Computed values

We ran SG4 on trigonal zirconium tin selenide ZrSn₂Se₆ (space group P-3m1, no. 164) and found that its m_e* is 0.42 mₑ.

When Ca4Bi2O (space group I4/mmm) (+4.5% biaxial strain in the (100) plane, other dimensions held) is calculated with r2SCAN, the m_e* is 0.26 mₑ.

We ran AK13 on Zn3Al3Si2TaO14 (space group P321) and found that its m_e* is 1.13 mₑ.

When Ti2GeSiO8 (space group I-4) (on the lattice of Zr2GeSiO8) is calculated with r2SCAN (remark: doubtful), the m_e* is 2.52 mₑ.

We ran r2SCAN+SOC on trigonal CdLi₂STe (space group P3m1, no. 156) (+1.5% biaxial strain in the (0001) plane) and found that its m_e* is 0.19 mₑ.

We ran r2SCAN on orthorhombic Au₂PbGeO₄ (space group I222, no. 23) and found that its m_e* is 1.33 mₑ.

We ran rev-vdW-DF2 on cinnabar (HgS) (space group P3221) (at 2 GPa) (remark: doubtful: two programs disagree under rev-vdW-DF2) and found that its m_e* is 0.75 mₑ. Experiment gives HgS (sphalerite, F-43m) at ambient pressure an electron mass of 0.045 m_e.

When monoclinic magnesium gallium hafnium nitride MgGa₂HfN₄ (space group P2/m, no. 10) is calculated with HSE06, the m_e* is 0.43 mₑ.

When triclinic Ga₂CdZnCu₂S₆ (space group P1, no. 1) (+1.2% biaxial strain in the (001) plane) is calculated with LDA, the m_e* is 0.11 mₑ.

When tetragonal K₂Mg₂SbBi (space group P4mm, no. 99) is calculated with LDA, the m_e* is 0.10 mₑ.

When monoclinic C₄H₅ClN₂O₄ (space group P2₁/c, no. 14) (at 4.5 GPa) is calculated with LDA, the m_e* is 2.38 mₑ.

We ran HISS on orthorhombic cesium iron selenide Cs₂FeSe₂ (space group Ibam, no. 72) (remark: doubtful) and found that its m_e* is 0.44 mₑ.

When trigonal tungsten ruthenium cobalt silicide W₂RuCo₂Si₄ (space group P3m1, no. 156) is calculated with r2SCAN+rVV10 (remark: doubtful: the gap is so narrow that the bands may be inverted), the m_e* is 0.97 mₑ.

We ran PBEsol+D3(BJ) on Cu2CdSiTe4 (space group Ama2) (+2.25% shear strain between [100] and [010]) and found that its m_e* is 0.08 mₑ.

We ran r2SCAN+D3(BJ) on CH2ClI (space group Pna21) (at 2 GPa) and found that its m_e* is 1.15 mₑ.

We ran optPBE-vdW on C16H6F4N2O2 (space group P21/c) (at 6 GPa) (remark: doubtful) and found that its m_e* is 3.97 mₑ.